DFT results

tetragonal Ti₄TaAl₅ intermetallic [P4/mmm, no. 123], (110) slab, 4.0 Å thick layer by PBEsol -> work function Φ 4.02 eV
Bi5SbS4Te5 [P3m1] by LDA -> heat of formation -0.28 eV atom⁻¹
rhombohedral ordered Zr₀.₅Ti₀.₅VN₂ [R3m, no. 160] by MVS -> electronic density of states near the Fermi level (within about 0.4 eV) 0.597 states/eV per atom
orthorhombic ordered Sc₀.₆Ga₀.₂Al₀.₂N [Imm2, no. 44] by PBEsol -> transverse acoustic velocity vT in polycrystalline form 5.433 km s⁻¹, θD from elastic constants 822.2 K
Sr3Sc2O5Te [P4/mmm] by PBEsol -> c13 46.34 GPa, c33 110.4 GPa, c44 40.96 GPa, Voigt-Reuss-Hill Poisson ratio ν_VRH 0.272
Sc2CSe [R3m] by PET-OMat-S (machine-learned potential) -> cell volume per atom 21.3 A^3/atom
trigonal GeSi₁₁ [P31m, no. 157] by DD-RSH-CAM -> calculated widest gap in the density of states around EF 0.866 eV, calculated energy gap between occupied and unoccupied states 0.866 eV
tetragonal LuAlHF₅ [I4mm, no. 107] by PBEsol+D3(BJ) -> heat of formation -3.32 eV atom⁻¹
tetragonal iron silicide (FeSi₂) [P4/mmm, no. 123], rhodium at the silicon position (RhSi), 1 in every 16 substituted by revTPSS (remark: doubtful: it includes the strain energy of another functional's geometry) -> substitution energy E_sub 0.65 eV
monoclinic rubidium chromium tin selenide (RbCrSnSe₄) [Pm, no. 6], neutral selenium vacancy defect (VSe) (site 2 of 4), supercell size: 28 atoms by r2SCAN+rVV10 (remark: doubtful: the moment doesn't fit the electron count, so bands are partly filled on this k-mesh) -> net μ_spin per cell 10.5 μ_B, highest spin magnetic moment among all atomic sites 3.079 μ_B
Sc3Te2Se2 [C2/m], (110) surface, 7.4 Å film by r2SCAN -> electronic density of states near the Fermi level (within about 0.2 eV) 0.418 states/eV per atom
monoclinic FeCo₄Ir₇ intermetallic [P2/m, no. 10] by PBEsol -> magnetic moment 0.44 μ_B/atom